* scheelite SrWO4 in I4_1/a: WC calculated band-gap energy 4.59 eV
* Cr2Pd5Pt in I4/mmm: DFT (LDA) (remark: not the ground state) density of electronic states g(E) within roughly 0.4 eV on either side of the Fermi level 1.138 states/eV per atom, near-EF spin polarization 58.60 %, Voigt–Reuss–Hill shear modulus 100.5 GPa, Young's modulus (Voigt–Reuss–Hill average) 263.7 GPa, largest local magnetic moment (spin contribution) 2.508 μ_B, magnetocrystalline anisotropy energy E_MCA (positive favors an easy axis) 0.250 meV/atom
* Ca2LaTaO6 in C2/m, (010) surface, 8.8 Å film: DFT-HSE06 (remark: doubtful: the cells may differ in a second way, such as a distortion that only some of them made, so their differences needn't come from the stated change) slab thickness between the outermost nuclei 8.343 Å, minimum atomic pair distance r_min 1.848 Å
* Mg2CdZnS4 in I-42m, Cu substituting for Cd, 1 in 4: DFT-r2SCAN lattice constant a 5.674 Å, cell parameter along the c axis 10.94 Å, ⟨dNN⟩ (dopant site, 4-fold coordination) 2.335 Å, per-atom volume change ΔV/V0 -2.039 %
* EuMgAl3 in F222: vdW-DF-cx+U+SOC density of electronic states g(E) within roughly 0.4 eV on either side of the Fermi level 0.299 states/eV per atom, largest local magnetic moment (spin contribution) 6.696 μ_B, largest orbital moment magnitude on any atom 0.047 μ_B
* RbHS in R3m, Ra at the Rb position, substituted fraction x = 1/12: DFT-r2SCAN (remark: doubtful) substitution energy 0.54 eV
* CaPt4P2 in P42/mnm, neutral Pt vacancy, 28-atom cell, from the pure elements: PET-OMAD-S (machine-learned potential) formation energy 0.71 eV
* MnFe3PtNi3(100) in Imm2, 8.9 Å slab: DFT-HSE06 (remark: doubtful: it includes the strain energy of another functional's geometry) E_surf 1.87 J/m^2
* ordered Hf0.5Zr0.5Pd6In in I4/mmm: PET-OMat-S (machine-learned potential) formation enthalpy -0.69 eV per atom
* CaLa2ZrO6 in P21/c, (010) surface, 6.0 Å film: r2SCAN+D3(BJ)-ATM EA 1.72 eV
* Sr3InO in Pm-3m, Sn at the In position, substituted fraction x = 1/7: DFT-r2SCAN lattice constant a 5.192 Å, ⟨dNN⟩ (dopant site, 12-fold coordination) 3.650 Å, per-atom volume change ΔV/V0 -0.493 %
* GaAl5 in P-3m1, neutral Ga-on-Al antisite (site 1 of 3), 24-atom cell: DFT-PBEsol density of electronic states g(E) within roughly 0.4 eV on either side of the Fermi level 0.414 states/eV per atom
* Pt2Ni5 in I4/mmm, (001) surface, 12.0 Å film: DFT-PBEsol E_surf 1.95 J/m^2
* ordered Sn0.5Ge0.5Te(010) in Cm, 10.7 Å slab: optB86b-vdW EA 4.29 eV
* Ba2SrCa in P4/mmm, La substituting for Sr, 1 in 8: BLYP substitution energy 0.29 eV
* GeS2 in P4_2/nmc, Br at the S position, substituted fraction x = 1/16: LDA+SOC (remark: doubtful: it includes the strain energy of another functional's geometry) substitution energy 0.67 eV
* Ag2SnTe3 in Fdd2, Cl substituting for Te (site 1 of 3), 1 in 12: DFT-PBEsol substitution energy -0.46 eV
* ordered Cs0.5Rb0.5CdP in P-3m1: DFT (LDA) (remark: doubtful: it includes the strain energy of another functional's geometry) formation enthalpy -0.34 eV per atom
* CsAgSiAs2 in C2/m, neutral Ag monovacancy, calculated in a cell of 30 atoms: DFT-HSE06 (remark: doubtful) net spin magnetisation per cell 1 μ_B
* hexagonal NbB2, Ru at the Nb position, 25% Ru doping: DFT-r2SCAN lattice constant a 3.065 Å, cell parameter along the c axis 3.386 Å, ⟨dNN⟩ (dopant site, 12-fold coordination) 2.471 Å, per-atom volume change ΔV/V0 -0.261 %
* Sr2PtNiO6(11-20) in R-3, 5.6 Å slab: DFT (LDA) EA 4.88 eV
* FeRh2Al3(110) in P4/mmm, 4.1 Å slab: DFT-PBEsol net magnetic moment μ 0.38 μ_B/atom
* Ca2AgO6I in R3, Pt at the Ag position, substituted fraction x = 1/4: DFT-PBEsol lattice constant a 5.759 Å, cell parameter along the c axis 15.05 Å, ⟨dNN⟩ (dopant site, 3-fold coordination) 2.071 Å, per-atom volume change ΔV/V0 -0.963 %
* LaNiGeN in P4/nmm: DFT-PBEsol elastic stiffness constant C33 263.8 GPa, elastic stiffness constant C44 74.15 GPa, ν_VRH 0.304, polycrystalline longitudinal elastic wave velocity vl 5.428 km s⁻¹, transverse acoustic velocity vT in polycrystalline form 2.880 km s⁻¹, θD^el 383.0 K